Computed values

* InYSi (Cmcm): r²SCAN V_zz at the Si nucleus -3.60 ×10²¹ V/m², η_Q(Si) 0.98
* Re2Y5O12 (C2/m): r²SCAN V_zz at the Re nucleus 23.0 ×10²¹ V/m², η_Q(Re) 0.56, absolute value of the nuclear quadrupole coupling constant of rhenium 1081 MHz, highest pure quadrupole resonance frequency of rhenium 308 MHz
* C40H24CuN6O6 (P-1): r²SCAN+rVV10 V_zz at the Cu nucleus -7.63 ×10²¹ V/m², η_Q(Cu) 0.10, absolute value of the nuclear quadrupole coupling constant of copper 40.6 MHz, highest pure quadrupole resonance frequency of copper 20.3 MHz
* HfTi2As2 (P4/mbm): r²SCAN V_zz at the Hf nucleus -12.3 ×10²¹ V/m², η_Q(Hf) 0.00, absolute value of the nuclear quadrupole coupling constant of hafnium 999 MHz, highest pure quadrupole resonance frequency of hafnium 214 MHz, V_zz at the Ti nucleus 2.98 ×10²¹ V/m², η_Q(Ti) 0.77
* Hg(PF6)I (P1): r²SCAN+rVV10 V_zz at the P nucleus -0.70 ×10²¹ V/m², η_Q(P) 0.20, V_zz at the I nucleus -75.8 ×10²¹ V/m², η_Q(I) 0.87, absolute value of the nuclear quadrupole coupling constant of iodine 1261 MHz, highest pure quadrupole resonance frequency of iodine 341 MHz
* MoO3-II (P2_1/m): r²SCAN+rVV10 V_zz at the Mo nucleus 5.81 ×10²¹ V/m², η_Q(Mo) 0.42, absolute value of the nuclear quadrupole coupling constant of molybdenum 3.09 MHz, highest pure quadrupole resonance frequency of molybdenum 0.899 MHz
* SnHgSe (Cmcm): r²SCAN+rVV10 V_zz at the Sn nucleus 15.4 ×10²¹ V/m², η_Q(Sn) 0.60, V_zz at the Se nucleus 5.73 ×10²¹ V/m², η_Q(Se) 0.01
* HfNb2Pd (P4mm): r²SCAN V_zz at the Hf nucleus 5.16 ×10²¹ V/m², η_Q(Hf) 0.00, absolute value of the nuclear quadrupole coupling constant of hafnium 420 MHz, highest pure quadrupole resonance frequency of hafnium 90.1 MHz, V_zz at the Pd nucleus -9.13 ×10²¹ V/m², η_Q(Pd) 0.00
* TaPCl10 (P-1): r²SCAN+rVV10 V_zz at the P nucleus 0.34 ×10²¹ V/m², η_Q(P) 0.54
* Fe3Ta2Ge (P6_3/mmc): r²SCAN V_zz at the Ta nucleus -12.7 ×10²¹ V/m², η_Q(Ta) 0.00, absolute value of the nuclear quadrupole coupling constant of tantalum 971 MHz, highest pure quadrupole resonance frequency of tantalum 208 MHz, V_zz at the Fe nucleus 3.30 ×10²¹ V/m², η_Q(Fe) 0.75
* SnInZn2Ir4 (P4/mmm): r²SCAN V_zz at the In nucleus -0.34 ×10²¹ V/m², η_Q(In) 0.00, absolute value of the nuclear quadrupole coupling constant of indium 6.35 MHz, highest pure quadrupole resonance frequency of indium 1.06 MHz, V_zz at the Sn nucleus 0.29 ×10²¹ V/m², η_Q(Sn) 0.00
* Ag2Cu7Ca3 (R-3m): r²SCAN V_zz at the Ag nucleus -8.27 ×10²¹ V/m², η_Q(Ag) 0.00
* Na3Ac2B3O9 (Amm2): r²SCAN V_zz at the Ac nucleus 18.5 ×10²¹ V/m², η_Q(Ac) 0.60
* TiEuSrO4 (I4mm): r²SCAN V_zz at the Sr nucleus -5.01 ×10²¹ V/m², η_Q(Sr) 0.00, absolute value of the nuclear quadrupole coupling constant of strontium 37.0 MHz, highest pure quadrupole resonance frequency of strontium 6.16 MHz, V_zz at the Eu nucleus -11.0 ×10²¹ V/m², η_Q(Eu) 0.00
* Ag2NbZrGe4 (P4mm): r²SCAN V_zz at the Zr nucleus 3.04 ×10²¹ V/m², η_Q(Zr) 0.00, absolute value of the nuclear quadrupole coupling constant of zirconium 12.9 MHz, highest pure quadrupole resonance frequency of zirconium 3.88 MHz, V_zz at the Nb nucleus -2.51 ×10²¹ V/m², η_Q(Nb) 0.00
* Ti4MnNiZnMgO12 (P1): r²SCAN+U V_zz at the Mn nucleus 1.57 ×10²¹ V/m², η_Q(Mn) 0.32, absolute value of the nuclear quadrupole coupling constant of manganese 12.5 MHz, highest pure quadrupole resonance frequency of manganese 3.69 MHz
* V4As2N (Pbam): r²SCAN V_zz at the As nucleus -8.23 ×10²¹ V/m², η_Q(As) 0.79, absolute value of the nuclear quadrupole coupling constant of arsenic 61.9 MHz, highest pure quadrupole resonance frequency of arsenic 34.0 MHz, V_zz at the N nucleus -1.19 ×10²¹ V/m², η_Q(N) 0.00
* Al2Cu2Pd2TiMg (P-4m2): r²SCAN V_zz at the Mg nucleus -0.03 ×10²¹ V/m², V_zz at the Ti nucleus -0.96 ×10²¹ V/m², η_Q(Ti) 0.00, absolute value of the nuclear quadrupole coupling constant of titanium 5.74 MHz, highest pure quadrupole resonance frequency of titanium 1.23 MHz, V_zz at the Pd nucleus -1.94 ×10²¹ V/m²
* AgRhSrP (P4/nmm): r²SCAN V_zz at the Sr nucleus -5.42 ×10²¹ V/m², η_Q(Sr) 0.00, absolute value of the nuclear quadrupole coupling constant of strontium 40.0 MHz, highest pure quadrupole resonance frequency of strontium 6.66 MHz, V_zz at the Rh nucleus -1.26 ×10²¹ V/m², η_Q(Rh) 0.00
* Fe5NiO8 (C2/m): r²SCAN+U V_zz at the Ni nucleus 1.19 ×10²¹ V/m², η_Q(Ni) 0.09, absolute value of the nuclear quadrupole coupling constant of nickel 4.65 MHz, highest pure quadrupole resonance frequency of nickel 2.33 MHz
* SnFeOS (P4/nmm): r²SCAN V_zz at the Fe nucleus 4.97 ×10²¹ V/m², η_Q(Fe) 0.18, V_zz at the Sn nucleus -12.3 ×10²¹ V/m², η_Q(Sn) 0.01, V_zz at the O nucleus -3.70 ×10²¹ V/m², η_Q(O) 0.07
* Na2LaHgF8 (P-1): r²SCAN V_zz at the Na nucleus 0.57 ×10²¹ V/m², η_Q(Na) 0.51, absolute value of the nuclear quadrupole coupling constant of sodium 1.44 MHz, highest pure quadrupole resonance frequency of sodium 0.750 MHz, V_zz at the La nucleus 12.3 ×10²¹ V/m², η_Q(La) 0.38
* Y2Rh12P7 (P-3): r²SCAN V_zz at the Y nucleus -0.25 ×10²¹ V/m², η_Q(Y) 0.00
* Cr2TiB4 (Immm): r²SCAN V_zz at the Ti nucleus -1.33 ×10²¹ V/m², η_Q(Ti) 0.46, absolute value of the nuclear quadrupole coupling constant of titanium 7.92 MHz, highest pure quadrupole resonance frequency of titanium 1.66 MHz, V_zz at the Cr nucleus -2.26 ×10²¹ V/m², η_Q(Cr) 0.45
* Y2La2CSb2 (I4/mmm): r²SCAN+rVV10 V_zz at the La nucleus -13.3 ×10²¹ V/m², η_Q(La) 0.00, absolute value of the nuclear quadrupole coupling constant of lanthanum 66.1 MHz, highest pure quadrupole resonance frequency of lanthanum 14.2 MHz, V_zz at the Y nucleus -24.8 ×10²¹ V/m², η_Q(Y) 0.07
* Ni2NbS3 (P2_1/m): r²SCAN+rVV10 V_zz at the Nb nucleus -5.88 ×10²¹ V/m², η_Q(Nb) 0.58, absolute value of the nuclear quadrupole coupling constant of niobium 45.5 MHz, highest pure quadrupole resonance frequency of niobium 7.37 MHz
* Hf2ZrZn9 (R-3m): r²SCAN V_zz at the Hf nucleus 5.00 ×10²¹ V/m², η_Q(Hf) 0.00, absolute value of the nuclear quadrupole coupling constant of hafnium 408 MHz, highest pure quadrupole resonance frequency of hafnium 87.3 MHz, V_zz at the Zr nucleus -2.78 ×10²¹ V/m², η_Q(Zr) 0.00
* ZnRh3Ti4 (P4/mmm): r²SCAN V_zz at the Zn nucleus -1.85 ×10²¹ V/m², η_Q(Zn) 0.00, absolute value of the nuclear quadrupole coupling constant of zinc 5.47 MHz, highest pure quadrupole resonance frequency of zinc 1.64 MHz
* RhNiCo6 (Amm2): r²SCAN V_zz at the Ni nucleus -1.00 ×10²¹ V/m², η_Q(Ni) 0.53, absolute value of the nuclear quadrupole coupling constant of nickel 3.92 MHz, highest pure quadrupole resonance frequency of nickel 2.05 MHz, V_zz at the Rh nucleus 1.95 ×10²¹ V/m², η_Q(Rh) 0.45
* Na2Ni3(PO4)2(OH)2 (C2/m): r²SCAN+U V_zz at the Na nucleus -0.71 ×10²¹ V/m², η_Q(Na) 0.76, absolute value of the nuclear quadrupole coupling constant of sodium 1.79 MHz, highest pure quadrupole resonance frequency of sodium 0.975 MHz, V_zz at the H nucleus 3.56 ×10²¹ V/m², η_Q(H) 0.02
* Al5AgSe8 (P-42m): r²SCAN+rVV10 V_zz at the Ag nucleus -4.34 ×10²¹ V/m², η_Q(Ag) 0.00
* MgLaCa2N (P4/mmm): r²SCAN+rVV10 V_zz at the N nucleus -4.01 ×10²¹ V/m², η_Q(N) 0.00, absolute value of the nuclear quadrupole coupling constant of nitrogen 1.98 MHz, highest pure quadrupole resonance frequency of nitrogen 1.49 MHz